crystal	space group	functional	remark	result
Sr3Ag3Ga8	Immm	r2SCAN meta-GGA	-	Im ε_inter at ħω = 0.5 eV 36; Im ε_inter at ħω = 0.75 eV 27; Im ε_inter at ħω = 1 eV 30; Im ε_inter at ħω = 1.25 eV 26; Im ε_inter at ħω = 1.5 eV 34; Im ε_inter at ħω = 2 eV 24
Pt2Te3	R-3c	r2SCAN+rVV10	-	average Bader volume of Pt 21.6 Å³; average Bader volume of Te 26.8 Å³
NiCuZnGa	P4mm	r2SCAN meta-GGA	-	magnitude of CQ(Cu) 5.89 MHz; highest zero-field quadrupole resonance frequency of the Cu nuclei 2.95 MHz; principal EFG component Vzz at the Zn site 0.81 ×10²¹ V/m²; asymmetry parameter of the electric field gradient at Zn 0.00; magnitude of CQ(Zn) 2.40 MHz; highest zero-field quadrupole resonance frequency of the Zn nuclei 0.721 MHz
Sc5Ag3	P4/mmm	r2SCAN meta-GGA	metallic, and in good metals electrons carry most of the heat	K/G 2.16; longitudinal wave speed cL 4.77 km/s; S-wave velocity VS 2.55 km/s; Debye-averaged speed of sound 2.85 km/s; Debye temperature θD 307 K; amorphous limit of the lattice thermal conductivity 0.72 W m⁻¹ K⁻¹
YNiRhSi2	I-4m2	r2SCAN meta-GGA	-	occupation n_3p per Si atom 2.9; silicon 3p band centre (filled states only, Fermi level at zero) -3.90 eV
LiPd2Al4	R-3m	r2SCAN meta-GGA	-	principal EFG component Vzz at the Li site 0.00 ×10²¹ V/m²; principal EFG component Vzz at the Pd site 1.17 ×10²¹ V/m²; asymmetry parameter of the electric field gradient at Pd 0.00; magnitude of CQ(Pd) 18.7 MHz; highest zero-field quadrupole resonance frequency of the Pd nuclei 5.62 MHz
V5Ga2Si	I4/mcm	r2SCAN meta-GGA	-	occupation n_3d per V atom 4.0; vanadium 3d band centre (filled states only, Fermi level at zero) -1.70 eV; occupation n_4s per Ga atom 1.1; gallium 4s band centre (filled states only, Fermi level at zero) -7.20 eV; occupation n_4p per Ga atom 2.5; gallium 4p band centre (filled states only, Fermi level at zero) -3.25 eV
Pd2CuSn	Pmma	r2SCAN meta-GGA	metallic, and in good metals electrons carry most of the heat	K/G 4.79; longitudinal wave speed cL 4.29 km/s; S-wave velocity VS 1.73 km/s; Debye-averaged speed of sound 1.96 km/s; Debye temperature θD 235 K; amorphous limit of the lattice thermal conductivity 0.70 W m⁻¹ K⁻¹
Eu7Cl2F12	P-6	r2SCAN meta-GGA	-	theoretical energy band gap 0.86 eV
Y2Rh2Cu15	R-3m	r2SCAN meta-GGA	-	minimum Cu–Cu interatomic distance 2.41 Å; Rh–Cu nearest-neighbor distance 2.57 Å; Y–Rh nearest-neighbor distance 2.81 Å
Ac3Al2RhO9	P-3m1	r2SCAN meta-GGA	-	V/N 11.9 Å³/atom
Rb2Hg2CrBr4	I4/mmm	r2SCAN+rVV10 shifted to the HSE06 gap	-	real part of the refractive index at 589 nm with the electric field perpendicular to c 2.32; RI at 589 nm (along c) 3.77
Au5In3	Cmmm	r2SCAN meta-GGA	-	formation energy from the elements -0.11 eV/atom
K3Sr2Cl7	I4/mmm	r2SCAN+rVV10	-	V/N 34.7 Å³/atom
LiCaBi	Pnma	r2SCAN+rVV10 shifted to the HSE06 gap	-	refractive index in the long-wavelength limit 3.21; electronic contribution to the dielectric constant 10.3; real part of the complex refractive index at 589 nm 4.14; long-wavelength Δn 0.041; birefringence Δn at 589 nm 0.212; direct absorption onset at α = 1 μm⁻¹ 1.68 eV
Li2Ca2Si5O13	P-1	r2SCAN shifted to the HSE06 gap	-	refractive index in the long-wavelength limit 1.58; electronic contribution to the dielectric constant 2.50; real part of the complex refractive index at 589 nm 1.59; long-wavelength Δn 0.005; birefringence Δn at 589 nm 0.005; Abbe number 76